First-principles data

According to HSE06, monoclinic Cs1 O8 P2 Ta1 (C2/m) has an effective mass of electrons of 1.04 m0.
According to GAM, a 2D sheet of monoclinic Ag1 C1 N1 O1 (P2₁/m) (layer count 1) has an effective mass of electrons of 0.72 m0.
At the rSCAN level, a 2D sheet of orthorhombic Pb1 Sn1 Te2 (Amm2) (layer count 1) shows an effective mass of electrons of 0.11 m0.
At the r²SCAN+D3(BJ) level, a 2D sheet of orthorhombic In1 Sb1 Te3 (Pnma) (3 ML) shows an effective mass of electrons of 0.36 m0.
According to r²SCAN+rVV10, monoclinic Ge1 Se3 Sn1 (P2₁/c) has an effective mass of electrons of 0.56 m0.
According to r2SCAN, trigonal As1 Ga1 Ra1 (P3m1) has an effective mass of electrons of 0.33 m0.
According to PBEsol, SrCaNF (R3m) has an effective mass of electrons of 0.38 m0.
According to r²SCAN+rVV10, trigonal Cd1 Ge1 O6 Te1 (P312) has an effective mass of electrons of 0.28 m0.
According to PBEsol, Sr2Sc4S5O3 (Amm2) has an effective mass of electrons of 0.59 m0.
At the MGGAC level, monoclinic Ca3 P3 S1 Te2 Y3 (Cm) (remark: doubtful) shows an effective mass of electrons of 0.35 m0.
At the HISS level, a 2D sheet of monoclinic Hf1 S2 Se2 Zr1 (Pm) (2 ML) (remark: doubtful) shows an effective mass of electrons of 0.45 m0.
According to LDA, a sheet of In2TeSe (P-3m1) (2 layers) has an effective mass of electrons of 0.12 m0.
At the rev-vdW-DF2 level, a 2D sheet of 2H-MoSSe (3 ML) (remark: doubtful: the gap is so narrow that the bands may be inverted) shows an effective mass of electrons of 0.54 m0.
According to GLLB-SC, trigonal Bi1 H1 Sr1 Zn1 (P3m1) has an effective mass of electrons of 0.04 m0.
According to PBEsol, orthorhombic H2 Li1 Na1 Se2 (Pnn2) has an effective mass of electrons of 0.37 m0.
According to r²SCAN+rVV10, WMo2STe3Se2 (Cm) (remark: doubtful) has an effective mass of electrons of 0.63 m0.